{"compound": "MnTe5", "space_group": "P2/m", "method": "PBEsol", "formation energy [eV/atom]": 0.01}
{"compound": "Cs2MgH4", "space_group": "I4/mmm", "system": "-1.2% biaxial strain in the (100) plane", "method": "HISS", "calculated band gap [eV]": 4.48}